crystal & symmetry & case & theory & remark & result \\
\hline
cyclo[CH(CH(CH3)2)CH2CH2CH(CH3)CH2CH2] adsorbed on Ru(0001) & - & - & detailed balance with unit sticking on rev-vdW-DF2 & this method missed its lab check on binding energies & log10 of the desorption rate constant in s⁻¹ (200 °C) 5.0; log10 of the desorption rate constant in s⁻¹ (300 °C) 7.1; log10 of the desorption rate constant in s⁻¹ (400 °C) 8.6 \\
4H-SiC & #186 & O interstitial defect complexed with N substituting for C, lowest formation energy configuration for each q & DFT (r2SCAN) & its two charges lie on unlike sites or axes; not checked against measurements & transition level above valence band (+1/-1) 1.41 eV; pressure coefficient of the transition level's height above the valence band (+1/-1) 1 meV/GPa; pressure coefficient of the transition level's depth below the conduction band (+1/-1) 1 meV/GPa \\
RuAl & #221 & uniaxial tension along [100] superimposed on a constant hydrostatic tensile stress of 2 GPa, other stress components relaxed, stress and strain relative to the hydrostatic state & DFT (r2SCAN) & not checked against measurements & ideal tensile strength (first peak of the true stress) 25.7 GPa; engineering tensile strain at the peak stress 16.4 % \\
clean W(110) compared with amorphous SiO₂ with an OH density of 4.1 nm⁻² & - & initial uptake of HfCl4 after the inhibitor C6H6 (100 Pa; a full layer wherever it stays), precursor pressure of 10 Pa & transition-state theory on r²SCAN+rVV10 (no better than guessing on published processes) & this method missed its lab check on sticking probabilities; first steps on ideal surfaces, not a film's selectivity; one patch of a glass that a learned potential made; the limits are for a further step that takes 1 s or no time; the slab has a lower form; this approach missed its lab check on selectivity; uptake on W(110) is rough & lower limit of log10 of the uptake rate on W(110) over that on SiO2 (150 °C) -12.2; lower limit of log10 of the uptake rate on W(110) over that on SiO2 (250 °C) -13.3; lower limit of log10 of the uptake rate on W(110) over that on SiO2 (350 °C) -14.0; upper limit of log10 of the uptake rate on W(110) over that on SiO2 (150 °C) -0.3; upper limit of log10 of the uptake rate on W(110) over that on SiO2 (250 °C) -0.9; upper limit of log10 of the uptake rate on W(110) over that on SiO2 (350 °C) -1.5 \\
Si-Si bond oxidation in an aqueous medium with HO₂⁻ as the oxidant (silicon represented by a SiH₂(OH)-SiF₃ cluster) & - & pathway other than the lowest located, oxidation via two or more elementary steps, 3 additional waters treated explicitly, 1 molar etchant & DLPNO-CCSD(T)/CBS//B3LYP-D4 plus ωB97M-V/SMD solvation & this method missed its lab check & Gibbs energy barrier at 25 °C (largest rise from the reactants or any minimum reached first) 32.1 kJ/mol \\
gaseous VO(OMe)3 & - & name: trimethoxooxovanadium & B2GP-PLYP-D3(BJ)//ωB97X-D3(BJ) & not checked against measurements & adiabatic ionization energy 9.43 eV; vertical electron affinity -0.43 eV; adiabatic electron affinity 0.81 eV; anion vertical detachment energy 1.65 eV \\
cubic diamond (C) & - & S substitutional, using elemental reference phases for the atomic chemical potentials & rev-vdW-DF2 with HSE06 band edges & not checked against measurements & formation energy with Fermi level in mid gap 9.96 eV; most stable charge with Fermi level in mid gap 1 e \\
gaseous Cu(allyl)2⁻ & - & rearranged, anion of: bis(allyl)copper & ωB97M-V//ωB97X-D3(BJ) & - & ground-state spin multiplicity 1 \\
the gas-phase dissociative electron attachment e⁻ + CuF2 → CuF⁻ + F & - & - & B2GP-PLYP-D3(BJ)//ωB97X-D3(BJ) & not checked against measurements & thermochemical threshold energy at 0 K 2.05 eV \\
zinc blende AlN with In on 16.7% of the cation sites & - & stress-free, one quasi-random Al40In8N48 cell & HSE06 on r²SCAN+rVV10 geometries & not checked against measurements & energy relative to the wurtzite phase 56.1 meV per formula unit \\
ZnO (wurtzite, P6_3mc) & - & (0001) film, +3% biaxial strain, homogeneous polarization switching via the h-BN-like structure & DFT (PBEsol) & the same calculation in r2SCAN+rVV10 missed its lab check; real films switch at far lower fields & intrinsic coercive field from the path's steepest slope (forward) 15.5 MV/cm; intrinsic coercive field from the path's steepest slope (backward) 15.5 MV/cm \\
vitreous HfO₂ & - & one Ar atom, at one cell's limiting aperture, a ring window of 5 Hf and 5 O atoms, centered 1.59 Å from the closest atom of the undeformed glass, nearest contact Ar–O 2.48 Å & r²SCAN+rVV10 & not checked against measurements; a learned potential made the glass; bonds of the glass change; a lower path may be missing & barrier to permeation (highest point of the easiest path through the glass, relative to the free gas) 5.35 eV; barrier to diffusion (highest point of the easiest path through the glass, relative to the lowest site) 3.22 eV; zero-point correction to the barrier to permeation 0.03 eV \\
clean copper (111) surface & - & ordered monolayer of the sulfonic acid C4H10O3S (R-SO3H → RSO3* + ½ H2, R = butyl), molecules packed at 4.55 per nm², 1 to a cell & r²SCAN+rVV10 on rev-vdW-DF2 geometries & this kind of calculation missed its lab check; such changes were mostly too negative & change in work function on coating -0.18 eV \\
non-crystalline SiO₂ with 4.1 surface OH groups per square nanometer & - & reaction O-H* + MoO2Cl2 → O-MoO2Cl* + HCl at a full inhibitor layer of butanoic acid (bound by nPrCOOH + OH* → C4H7O2* + H2O; 3.4 per nm²), slab cell with a surface area of 1.45 nm² & ωB97M-V//r²SCAN+rVV10 & not checked against measurements; an unconfirmed saddle; one patch of a glass that a learned potential made; the slab has a lower form & transition-state energy (relative to the separated reactants) 0.76 eV; activation barrier (from the adsorbed state) 1.62 eV \\
gaseous As(NMe2)⁻ & - & doublet, anion of: (dimethylamido)arsenic & ωB97X-D3(BJ) & - & As-N distance 1.881 Å \\
(0001) LaF₃ & - & reaction La* + F* + H(Me2amd)(g) → La(Me2amd)* + HF(g) (Me2amd = N,N'-dimethylacetamidinate) at a top La atom (originally bonded to 9 F), A = 1.33 nm² per surface cell & RPBE//r²SCAN+rVV10 & not checked against measurements & reaction energy of the ligand's uptake 1.75 eV \\
gaseous TaF4(NCO) & - & name: tetrafluoro(isocyanato)tantalum & B2GP-PLYP-D3(BJ)//ωB97X-D3(BJ) & not checked against measurements & vertical ionization energy 12.38 eV; adiabatic ionization energy 11.01 eV; vertical electron affinity 0.84 eV; adiabatic electron affinity 1.39 eV; anion vertical detachment energy 2.59 eV \\
zinc-blende GaP & - & Ni substituting for Ga, using elemental reference phases for the atomic chemical potentials & r²SCAN with HSE06 band edges & not checked against measurements & formation energy with Fermi level in mid gap 1.25 eV; most stable charge with Fermi level in mid gap -1 e \\
non-crystalline In-Zn oxide of metal composition In:Zn = 5:1 & - & O atom (bonded to 3 In; 3.65 Å from the defect) at interstitial H (charge -1; as H on metal; nearest metals In at 1.9 Å, In at 2.0 Å, In at 2.7 Å, In at 2.9 Å and In at 3.4 Å) & LAK on r²SCAN geometries & such values missed their lab check; a learned potential made the glass; usually not the lowest form at this charge; includes a lasting rearrangement of the glass & quadrupole coupling C_Q of ¹⁷O 3.40 MHz \\
reaction Ir(Me-amd)* + H* → Ir* + HMe-amd* on Al/Ir-terminated IrAl(110) & - & HMe-amd: N,N'-dimethylacetamidine, Me-amd: N,N'-dimethylacetamidinate & rev-vdW-DF2 & this method missed its lab check & activation barrier from the separately adsorbed reactants 1.33 eV \\
Ti single atom on pristine 1H-phase MoTe₂ monolayer, free-standing & - & adsorption geometry, 63-atom sheet under periodic boundary conditions & r²SCAN+rVV10 & - & highest filled level relative to the vacuum (on the atom's side) -3.80 eV; lowest empty level relative to the vacuum (on the atom's side) -3.54 eV \\
reaction tmm* → CH2C(CH)CH2* + H* on Mo/N-terminated β-Mo2N(001) & - & tmm: trimethylenemethane & optB88-vdW//rev-vdW-DF2 & the same calculation in rev-vdW-DF2 missed its lab check; the program warned about an electronic state & activation barrier from the adsorbed reactant 0.67 eV \\
amorphous Ga-Zn oxide (Ga:Zn = 1:1) & - & Zn atom (bonded to 4 O; 3.83 Å from the defect) at an O vacancy holding one H (charge +1; as H on metal; the missing O was bonded to 3 Ga; nearest metals Ga at 1.7 Å, Ga at 2.0 Å, Ga at 2.7 Å, Zn at 3.2 Å and Zn at 3.2 Å) & LAK on r²SCAN geometries & such values missed their lab check; a learned potential made the glass & quadrupole coupling C_Q of ⁶⁷Zn -25.0 MHz \\
Al(dmap)(CH3)2 adsorbed on Al-terminated θ-CuAl2(001) precovered with 10.9 O per nm² & - & 1.83 nm² cell, dmap: 1-dimethylamino-2-propoxide & rev-vdW-DF2 & the surface itself rearranges; the layer rearranges into a lower form than its reference & shortest bond from adsorbate Al to surface Al 2.77 Å; shortest bond from adsorbate O to surface Al 1.85 Å; shortest bond from adsorbate N to surface Al 2.02 Å; Al-C bond length within the adsorbate 1.97 Å; C-C bond length within the adsorbate 1.53 Å; Al-O bond length within the adsorbate 1.91 Å \\